Computed values

Ti(CH3CH(CH3)O)3(CH3C(CH3)O) adsorbed on Si-terminated C49-TiSi2(021) (axes a < c < b) by RPBE//rev-vdW-DF2 (remark: the same calculation in rev-vdW-DF2 missed its lab check) → energy of formation from Ti(s), CH4(g), H2O(g) and H2(g) 7.41 eV
adsorbed CH3N(CH)CH3 on Al/Co-terminated CoAl(110) by r2SCAN+rVV10//rev-vdW-DF2 (remark: the same calculation in rev-vdW-DF2 missed its lab check; some starts fell apart, so it may be short-lived; the slab's lower magnetic state isn't used) → E_form (ref. CH4(g), NH3(g), H2(g)) 2.77 eV